Calculated properties

Compound & Case & Method & Remark & Result \\
\hline
hydroxylated monoclinic HfO2(-111), with 2.3 terminal OH and 2.3 bridging OH per nm² & reaction O-H* + Si3H8 → O-SiH2(SiH3)* + SiH4 (first ligand exchange), 1.31 nm² cell & r²SCAN+rVV10 & not checked against measurements & adsorption energy prior to reaction (negative values indicate binding) -0.88 eV; E(separated products) − E(separated reactants) -1.39 eV; energy change on going from infinitely separated reactants to surface-bound products, before any desorb -1.86 eV; desorption energy of the gaseous byproduct 0.47 eV \\
Cl-covered α-cristobalite SiO2(101) (Cl coverage = 4.9 nm⁻²) & O atom (in O3; bonded to O, and to Cl of the surface) of reacted O3 (turned into ClO3 (with Cl from the slab, on Si)), adsorbed at a surface density of 0.61 × 10¹⁴ per cm² & r²SCAN ΔSCF on r²SCAN+rVV10 geometries & not checked against measurements; other products may be lower; less sure, as electrons probably drifted into a level that the hole pulls down & O 1s BE shift (reference: O attached to O in O3 vapor) -0.48 eV; final-state contribution to the O 1s core-level shift relative to O bonded to O in gas-phase O3 -2.16 eV \\